Calculated properties

Calculations on an N vacancy with added O near the Si3N4/Si(001) interface (2.1 angstroms inside the Si3N4 (amorphous) from interface 1) with hybrid DFT (HSE06) (remark: one site in one model; a lower state of another sort isn't counted; includes a wider rearrangement of the stack; the defect moves or rebonds away from this site; not checked against measurements) yield an oxygen binding energy referenced to the free atom for a Fermi level in the middle of the silicon band gap (positive when bound) of 8.64 eV.
With DFT (r2SCAN), we obtain for a F_{i}-Fe_{Ga} pair in wurtzite GaN (P63mc, #186) (N↑ − N↓ equivalent to 4 μB at q = 0 and 5 μB at q = -1) (remark: the same atoms are lower as another defect; such values missed their lab check) a Franck–Condon relaxation energy in charge state 0 after a vertical transition from charge state -1 of 0.57 eV, a Huang–Rhys factor S for relaxation in charge state 0 from the geometry of charge state -1 of 9.8, a ħω_eff, charge state q = 0, along the 0/-1 configuration coordinate of 52 meV, a Franck–Condon relaxation energy in charge state -1 after a vertical transition from charge state 0 of 0.64 eV, a Huang–Rhys factor S for relaxation in charge state -1 from the geometry of charge state 0 of 12 and a ħω_eff, charge state q = -1, along the 0/-1 configuration coordinate of 50 meV.
Calculations on CpH adsorbed on Al/Cu-terminated η2-CuAl(001) (axes b < c < a) with detailed balance with unit sticking on rev-vdW-DF2 (remark: this method missed its lab check on binding energies) yield a lg(k_des/s⁻¹) at T = 200 °C of 1.1, a lg(k_des/s⁻¹) at T = 300 °C of 4.0 and a lg(k_des/s⁻¹) at T = 400 °C of 6.1.
With PBEsol at r²SCAN's lattice, we obtain for a Si_{C}-Si_{C} pair in 4H-CSi (4H polytype, charge state +2, point group Cs) an interatomic distance d_Si–Si from the defect Si, averaged over 3 adjacent Si atoms of 2.190 angstrom.
Calculations on an O atom (neighbours Zn at 1.96 Å (which has 4 O), Zn at 2.03 Å (4 O), Zn at 2.05 Å (4 O), Zn at 2.10 Å (4 O)) in amorphous oxide of Ga and Zn in the atomic ratio 1:5 (pristine, quenched model 2, 1 eV broadening, energies calibrated against the measured ZnO peak) with r²SCAN with a full core hole (remark: such values missed their lab check; a learned potential made the glass) yield an E_onset (O K-edge, σ = 0.25 Mb) of 531.66 eV, a normalized first moment of the O K-edge XAS spectrum over 528–548 eV of 538.39 eV, a position of the 1st of 2 absorption peaks at the O K edge of 533.7 eV and an energy of the 2nd of 2 maxima in the oxygen K-edge X-ray absorption spectrum of 537.5 eV.
With DFT (r2SCAN), we obtain for a V_{O}-Lu_{Hf} pair in monoclinic HfO2 (charge +1, on the O site with 3 Hf at 2.04 to 2.14 Å, atom: Lu with 6 O at 2.13 to 2.27 Å, part of the defect) a net Bader charge on Lu in the ground state of 2.17 e.
Calculations on the reaction Ga-O + NH3 → Ga-NH2 + H-O of one molecule with one Ga-O bond in amorphous-phase Ga2O3 (at one 1.79 Å bond selected for low transition-state and product energies, attacked Ga coordinated by 4 O, leaving O by 2 Ga, Ga–O–Ga angle 103°) with rev-vdW-DF2 on r²SCAN+rVV10 geometries (remark: the same calculation in r2SCAN+rVV10 missed its lab check on reaction energies; a learned potential made the glass; other bonds change too; the search is unsure in glasses with a metal; the attacked bond doesn't fully break; includes a lasting rearrangement of the glass) yield a reaction energy ΔE referenced to the isolated molecule and the bare glass, negative if favorable of -0.97 eV.
With optB88-vdW on rev-vdW-DF2 geometries, we obtain for an ordered monolayer of the thiol C11H24S (R-SH → RS* + H*, R = undecyl, H* on a surface anion) on pristine AlN(10-10) (remark: not checked against measurements; a small difference, which magnifies errors) a ΔE_rxn per additional molecule for a coverage change from 2.59 to 3.24 nm⁻² (exothermic if negative) of -4.3 eV and a ΔE_rxn per additional molecule for a coverage change from 3.24 to 4.32 nm⁻² (exothermic if negative) of -4.2 eV.
With PBEsol ΔSCF on r²SCAN+rVV10 geometries, we obtain for a surface Ti atom (bonded to 5 O, and to O of the adsorbate; 2.7 Å below the adsorbate-free surface's top heavy atom; one of 2 alike) beside intact adsorbed RuO4 on chlorinated rutile TiO2(110), with 2.6 terminal Cl and 2.6 bridging Cl per nm² (adsorbed at an areal density of 0.87/nm²) (remark: its lab check passed, but had no case like this; the substrate's Ti line converged slowly; less sure, as electrons probably drifted into a level that the hole pulls down; less sure for a transition metal in a compound) an E_B(Ti 2p3/2) − E_B(substrate Ti 2p3/2) of -0.14 eV.
Calculations on a Ga atom (neighbours O at 1.84, 1.85 and 1.87 Å; H at 1.64 Å; nearest metal Zn at 2.98 Å; 1.64 Å from the defect) at an O vacancy holding one H (charge +1; as H on metal; the missing O was bonded to 1 In, 1 Ga and 2 Zn; nearest metals Ga at 1.8 Å, Zn at 2.0 Å, In at 2.5 Å, Zn at 2.6 Å and Ga at 3.2 Å) in a-In–Ga–Zn–O with cation ratio In:Ga:Zn = 1:1:4 with r²SCAN ΔSCF (remark: not checked against measurements; a learned potential made the glass; without the cell's charged background, about 0.2 eV higher per unit of positive charge) yield a Ga 2p core-level binding energy shift relative to the Ga average in the defect-free film of 0.38 eV.
Calculations on the etch step (*O)Si(OH)3 + H2O(g) → *OH + Si(OH)4(g) (H2O breaking the last Si-O back bond; once the site has reacted with 2 H2O) on (101) α-cristobalite SiO2 bearing 4.9 NH2 groups per nm² (in-plane cell area of 1.63 nm²) with HSE06-D3(BJ)//r²SCAN+rVV10 (remark: the surface is metastable, as it has a lower form) yield a lowest unoccupied energy level of the slab relative to vacuum after the reaction step and removal of any gaseous product of -0.70 eV.
Calculations on an O atom (bonded to 1 Ga and 3 Zn at 1.81 to 2.13 Å) in amorphous In-Ga-Zn oxide (In:Ga:Zn = 2:1:3) (defect-free, quenched sample 5) with DFT (r2SCAN) (remark: such values missed their lab check; a learned potential made the glass) yield a ¹⁷O quadrupole coupling constant (C_Q) of 4.15 MHz and an asymmetry parameter η of the electric field gradient tensor of 0.87.
Calculations on vacancy-assisted Mn migration in MoSi2 (I4/mmm, #139) (on the Mo sublattice, in a pair with one Mo vacancy) with optB86b-vdW on r²SCAN geometries (remark: not checked against measurements; an upper bound; a lower path may be missing; activation energies built on it missed their lab check) yield a migration energy in the (001) plane of 5.87 eV and an energy of the highest solute–vacancy exchange transition state above the lowest-energy solute–vacancy pair of 4.56 eV.
With r²SCAN+rVV10, we obtain for wurtzite GaN with Ca on 16.7% of the cation sites and Ti on 16.7% of the cation sites ((0001) film at 0% biaxial strain, one quasi-random Ga32Ca8Ti8N48 cell, uniform polarization reversal through the layered hexagonal structure) a cell volume per cation at the saddle point of 23.07 Å³, an axial ratio c/a at the transition state of 1.483 and a calculated E_gap (at the transition state) of 1.5 eV.
Calculations on the aqueous conversion of [Pb(H2PO4)2(H2O)3] (roughly square pyramidal, singlet, ligand bound by 2 phosphoryl O, protonated at phosphoryl O ×4) to [Pb(H2PO4)2(H2O)] (trigonal pyramidal, singlet, ligand bound by 2 phosphoryl O, protonated at phosphoryl O ×4) (balanced by liquid water; ligand, in any protonation state: phosphate) with r²SCAN-D4/SMD//B3LYP-D4 with no outer waters (remark: not checked against measurements) yield a ΔG° at 25 °C of -1.9 kJ/mol.
With r²SCAN on HSE06 geometries, we obtain for F on O's site next to interstitial F in monoclinic ZrO2 (P21/c) (charge +1, spin 1/2, on the O site with 3 Zr at a mean 2.09 Å, about C1 symmetry, nucleus: Zr with 7 O at 2.05 to 2.27 Å, 3.53 Å from the atom with the most spin) (remark: the isotropic part is numerically unsure by about 3 MHz; the isotropic part lacks core polarization; in a test radical the isotropic part was over 25% off the all-electron value) an isotropic hyperfine parameter a for zirconium-91 of 1.82 MHz.
With harmonic transition-state theory on RPBE//rev-vdW-DF2, we obtain for AlH3I* → AlH2I* + H* on Al/Cu-terminated θ-CuAl2(101) (remark: no saddle was found on the path) a log₁₀ of the forward rate constant k_f (s⁻¹) at 200 °C of 11.7, a log₁₀ of the forward rate constant k_f (s⁻¹) at 300 °C of 12.0, a log₁₀ of the forward rate constant k_f (s⁻¹) at 400 °C of 12.3 and a log10 of the backward rate constant in site⁻¹ s⁻¹ at 300 °C and unit coverages of 8.7.
With DFT (r2SCAN), we obtain for an In atom (bonded to 6 O; 2.70 Å from the defect) at interstitial H (charge +1; as a hydroxyl; nearest metals Ga at 2.5 Å, In at 2.5 Å, Ga at 2.7 Å, In at 2.7 Å and Ga at 3.0 Å) in amorphous oxide of In and Ga in the atomic ratio 3:1 (remark: not checked against measurements; a learned potential made the glass; includes a lasting rearrangement of the glass; without the cell's charged background, about 0.2 eV higher per unit of positive charge; with the core hole its sign may differ) an In 1s BE shift (initial state only) vs. mean In BE of the defect-free film of -0.27 eV and an initial-state chemical shift of the In 1s XPS binding energy from the same atom's defect-free value of -0.07 eV.
With ωB97M-V//r²SCAN+rVV10, we obtain for the ligand transfer F* + AlCl(CH3)2 → CH3* + AlFCl(CH3), which hands CH3 to a top Al atom (originally bonded to 6 F; already with 1 CH3 in place of as many F) on α-AlF3(01-12) at the hexacoordinated surface site (cell area 1.92 nm²) (remark: not checked against measurements) an initial-state adsorption energy E_ads (negative values indicate binding) of -2.14 eV, a ΔE_rxn (separated reactants → adsorbed products, before desorption) of -0.49 eV and an E_rxn for the most stable form of the surface found, isolated reactants to isolated products of 1.15 eV.
With rev-vdW-DF2 with HSE06 band edges, we obtain for Sc_{Mo} in rhombohedral MoS2 (μ_i = μ_i(pure element) for every species) (remark: not checked against measurements) a defect formation energy at mid-gap of -0.29 eV and a stable charge state q at midgap E_F of -1 e.
With hybrid DFT (HSE06), we obtain for a La_{Zr}-Al_{Hf} pair in ordered Hf0.5Zr0.5O2 (Pc, #7) (polar orthorhombic phase, Hf and Zr in alternate (001) planes, charge -1, spin 1/2, about C1 symmetry, nucleus: La with 8 O at 2.32 to 2.75 Å, part of the defect, 2.5 Å from the atom with the most spin) (remark: this charge is never the stable one; the isotropic part lacks core polarization) an A_iso(¹³⁹La) of 41.6 MHz and an anisotropic HF constant b of ¹³⁹La (defined by A∥ = a + 2b) of 18.0 MHz.
Calculations on Ti substituting for Co at the coincidence interface of Si-terminated CoSi2(111) with Si-terminated 3C-SiC(111) (one solute atom per 1.10 nm², matched at 9:13 surface cells, rotated by 13.9°, SiC strained by 1.5% and 1.5%) with DFT (r2SCAN) (remark: not checked against measurements; an idealized interface, with no sites tried inside the SiC; may depend strongly on the coverage; the solute relaxes over 1 Å off that site) yield a segregation energy from its most stable form, off the lattice sites beside an empty Co site, in bulk CoSi2 (negative if bound) (most stable site) of -0.55 eV.
With DFT-PBEsol, we obtain for rs-SrO (16-f.u. supercell, 4 Sr replaced with Ba) (one quasi-random atomic arrangement, lattice vectors frozen at their stress-free values, symmetry P1, pseudo-cubic axes a, b, c from shortest to longest, one domain at 0 K) (remark: the same calculation in r2SCAN+rVV10 missed its lab check) a lowest eigenvalue of ε(0) of 29.0, a middle principal value of the diagonalised static permittivity tensor of 29.8 and a maximum principal static relative permittivity of 33.9.
Calculations on an adsorbed acac layer on Al/Ru-terminated RuAl(110) (1.77 nm² cell, acac: acetylacetonate) with rev-vdW-DF2 (remark: the surface itself rearranges; a forced packing, past saturation) yield a WF at 4.5 per nm² of 3.25 eV and a mean net charge per adsorbate from Bader analysis, coverage 4.5 per nm² of -1.38 e.
Calculations on Au_{i} in ordered In0.125Al0.875N (Cm, #8) (atomically ordered alloy, each species in equilibrium with its pure elemental phase) with r²SCAN with HSE06 band edges (remark: a lower state may be missing; not checked against measurements) yield a defect formation energy at mid-gap of 6.16 eV and a stable charge state q at midgap E_F of 1 e.
Calculations on V_O near the SiO2/polar-face 4H-SiC interface (model 3) (3.8 Å inside the amorphous SiO2 layer from interface 1, which it forms with the Si face ((0001)) of 4H-SiC, at a site with 2 bonds to Si) with DFT (r2SCAN) (remark: one site in one model; a metastable level in HSE06; includes a wider rearrangement of the stack; the carrier is trapped on other atoms nearby; its rebonding leaves an atom further out short of a bond; the same calculation in HSE06 missed its lab check) yield a defect level (+1/0) above E_V of 4H-SiC of 0.24 eV.
Calculations on W (Pm-3n) (A15 structure, in shear on (001) along [110], other stresses relaxed) with DFT (r2SCAN) yield an E_strain at shear strain γ = 21% of 225.3 meV per atom and an E_strain at shear strain γ = 24.5% of 298.5 meV per atom.
Calculations on a V_{As}-Sn_{Ga} pair in zinc-blende AsGa (N↑ − N↓ equivalent to 0 μB at q = 0 and 1 μB at q = -1) with HISS + one-dimensional multiphonon theory with HSE06 coupling (remark: the same atoms are lower as another defect; such values missed their lab check badly, and real capture can be far faster) yield an electron-capture cross section of the 0 charge state at 300 K, direct multiphonon process of 1.5e-15 cm².
Calculations on carbon-doped P6₃mc InN with 2.78% substitution on the indium sublattice (8.9×10²⁰ dopant atoms/cm³) (periodic array of neutral dopants, undoped r2SCAN lattice, site symmetry m, no SOC) with LAK on r²SCAN geometries (remark: the same calculation in HSE06 missed its lab check) yield an optical effective mass along the c axis (undoped host, rigid bands, same electron concentration) of 0.391 m₀ and an optical mass tensor component normal to c for undoped host bands rigidly filled to the same electron density of 0.425 m₀.
Calculations on Ge–Si oxidation by HO2⁻(aq) in SiGe modeled as the Ge(SiH3)(OH)F-SiH3 cluster (1 M etchant, +3 explicit H2O, multi-step oxidation) with ωB97M-V/C-PCM//B3LYP-D4 (remark: this method missed its lab check; no saddle was found, so a constrained structure stands in for it) yield an activation free energy from the separated reactants to the first transition state (Si–O bond formation) at 25 °C of 11.4 kJ/mol and a Gibbs free energy of TS2 (Ge–Si bond cleavage) relative to the separated reactants at 25 °C of -24.5 kJ/mol.
With rev-vdW-DF2, we obtain for the reaction Mo(C6H6)2(g) + 6 NH3(g) → Mo(s) + 6 HCN(g) + 6 CH4(g) (remark: this method missed its lab check, putting depositions too far uphill) an electronic contribution to the reaction energy of 5.07 eV, a Δ_rG at 200 °C, p_i = 1 bar for every gas of 0.37 eV, a Δ_rG at 300 °C, p_i = 1 bar for every gas of -0.47 eV and a Δ_rG at 400 °C, p_i = 1 bar for every gas of -1.29 eV.
With HSE06 on r²SCAN geometries, we obtain for Cl-doped wurtzite CdSe (P6₃mc) with Cl on 2.78% of the Se sites (4.9×10²⁰ cm⁻³) (non-SOC calculation, ordered array of charge-neutral dopants, undoped r2SCAN+rVV10 cell parameters) (remark: not checked against measurements) a Fermi energy measured from the bottom of the conduction band for rigid filling of the undoped host bands with as many electrons of 1.107 eV and a DOS at the Fermi level in the rigid-band approximation (undoped host, same electron density) of 1e+21 per eV per cm³.